First-principles data

Ba1 F6 Mn2 [P-31m, #162]; DSH; maximum local spin moment: 4.718 μB
Ba2 Ni1 O6 U1 [Fm-3m, #225]; DSH; maximum local spin moment: 1.809 μB
Gd1 Rb1 S2 [P63/mmc, #194]; PBEsol+SOC; maximum local spin moment: 6.734 μB; maximum on-site orbital magnetic moment (absolute value): 0.031 μB
Cl6 Li1 Os1 [R-3, #148]; HSE06 (remark: doubtful: two programs disagree under PBEsol); maximum local spin moment: 2.149 μB
Pb2MnWO6 [P21/c]; LC-ωPBE (remark: not the ground state; doubtful); maximum local spin moment: 4.430 μB
F6 Mg1 V1 [C2/m, #12], +2% (100) biaxial strain; HSE06; maximum local spin moment: 0.823 μB; strain energy per atom: 2.365 meV per atom; avg. in-plane stress (+ = tension): 1.445 GPa
Ba1 Mn1 O8 Sb2 [C2/m, #12]; r2SCAN; maximum local spin moment: 2.806 μB
Cr2Se2ClI [Pmm2], +3% biaxial strain in the (001) plane, other dimensions held; rev-vdW-DF2; maximum local spin moment: 3.033 μB; strain energy per atom: 15.92 meV per atom; avg. in-plane stress (+ = tension): 3.393 GPa
Cr1 O6 Sn2 [P42/mnm, #136]; LAK; maximum local spin moment: 2.127 μB
Cl6 Cr1 Rb1 V1 [P-31c, #163], +1.5% (0001) biaxial strain; PBEsol; maximum local spin moment: 2.943 μB; strain energy per atom: 2.037 meV per atom; avg. in-plane stress (+ = tension): 0.809 GPa
Mn1 Pb4 [Fmmm, #69], +1% (001) biaxial strain; r2SCAN (remark: not the ground state); maximum local spin moment: 3.955 μB; strain energy per atom: 1.499 meV per atom; avg. in-plane stress (+ = tension): 0.969 GPa
F6 Li2 Mo1 Na1 [R-3, #148]; PBEsol+SOC; maximum local spin moment: 2.536 μB; maximum on-site orbital magnetic moment (absolute value): 0.069 μB